DFT results

According to r2SCAN meta-GGA, Zn2Ti3Hf in P4/mmm, No. 123 has an interband ε2 (0.5 eV) of 60, an interband ε2 (0.75 eV) of 47, an interband ε2 (1 eV) of 39, an interband ε2 (1.25 eV) of 33, an interband ε2 (1.5 eV) of 28 and an interband ε2 (2 eV) of 20. According to r2SCAN+U, AlMnO4 in I4_1md, No. 109 has an interband ε2 (3 eV) of 3.7 and an interband ε2 (5 eV) of 6.4. At the r2SCAN meta-GGA level, Ga6CuPd in C2/m, No. 12 shows an interband ε2 (3 eV) of 12 and an interband ε2 (5 eV) of 6.4. At the r2SCAN meta-GGA level, MgNiSn2 in Cmmm shows an interband ε2 (0.5 eV) of 26, an interband ε2 (0.75 eV) of 23, an interband ε2 (1 eV) of 24, an interband ε2 (1.25 eV) of 27, an interband ε2 (1.5 eV) of 27 and an interband ε2 (2 eV) of 23. According to r2SCAN meta-GGA, BiPt5Pd in P4/mmm, No. 123 has an interband ε2 (0.5 eV) of 148, an interband ε2 (0.75 eV) of 73, an interband ε2 (1 eV) of 49, an interband ε2 (1.25 eV) of 44, an interband ε2 (1.5 eV) of 31 and an interband ε2 (2 eV) of 23. At the r2SCAN meta-GGA level, Mo4ZrY in F-43m, No. 216 shows an interband ε2 (3 eV) of 17 and an interband ε2 (5 eV) of 10. According to r2SCAN meta-GGA, TiHfSi2 in Pmc2_1, No. 26 has an interband ε2 (0.5 eV) of 71, an interband ε2 (0.75 eV) of 47, an interband ε2 (1 eV) of 39, an interband ε2 (1.25 eV) of 31, an interband ε2 (1.5 eV) of 26 and an interband ε2 (2 eV) of 17. According to r2SCAN meta-GGA, Sn7Ru2Sr3 in Cmmm, No. 65 has an interband ε2 (3 eV) of 12 and an interband ε2 (5 eV) of 6.9. According to r2SCAN meta-GGA, AgPd3K2 in R-3m, No. 166 has an interband ε2 (3 eV) of 7.9 and an interband ε2 (5 eV) of 3.2. At the r2SCAN meta-GGA level, AuPd9Mg2 in P4/mmm, No. 123 shows an interband ε2 (3 eV) of 9.6 and an interband ε2 (5 eV) of 4.6. At the r2SCAN+U level, Ho2Fe2O7 in Fd-3m shows an interband ε2 (0.5 eV) of 5.7, an interband ε2 (0.75 eV) of 11, an interband ε2 (1 eV) of 8.7, an interband ε2 (1.25 eV) of 7.6, an interband ε2 (1.5 eV) of 3.5 and an interband ε2 (2 eV) of 2.3. At the r2SCAN meta-GGA level, Sn2Al3AgY3 in P-62m, No. 189 shows an interband ε2 (3 eV) of 16 and an interband ε2 (5 eV) of 6.6.